Simulation summary

[r²SCAN] ScTaMnCo3 (R3m), (10-14) surface: surface energy = 2.33 J/m²
[HSE] SrZrN2 (#166): volume = 14.4 Å³ per atom
[r²SCAN] NbNiPd2 (#139): magnetic moment = 0.00 μB per atom
[r²SCAN] Hf5Ta3N12 (#6), (10-1) slab: surface energy = 1.43 J/m²
[r²SCAN] zeta-vanadia: bulk modulus = 64 GPa; vs experiment: V2O5 (Pmmn): bulk modulus 50 GPa
[r2SCAN+rVV10, without spin-orbit coupling, averaged at 300 K, over all directions] AsS3 (#150): mean hole mass = 1.10 mₑ
[r2SCAN+rVV10] Pr3SbSe3 (#214): density = 5.54 g/cm³, energy above competing phases = 93 meV/atom
[r²SCAN] Sc2MgC (R-3m): volume = 19.3 Å³ per atom
[r²SCAN] Ta2W2As (#44): volume = 16.9 Å³ per atom
[r²SCAN] barium pyroborate (#60): bulk modulus = 80 GPa
[G0W0@r2SCAN] wolframite-type scandium tantalate, gap: G0W0: theoretical least direct gap by G0W0, before the exciton = 6.35 eV
[r2SCAN+rVV10] Zn3BeS4 (P-43m), (310) surface: surface energy = 0.98 J/m²
[r²SCAN] NaReO3 (#11): density = 7.78 g/cm³, energy above competing phases = 33 meV/atom, cohesive energy = 5.27 eV/atom, states at Fermi level = 0.20 per eV per atom
[RPBE] YNi4Si (#65), (110) slab: adsorption energy of N by RPBE = -0.95 eV
[r2SCAN+rVV10] KInSb (#164): volume = 36.0 Å³ per atom
[r²SCAN] BeCN2 (#185): bulk modulus = 201 GPa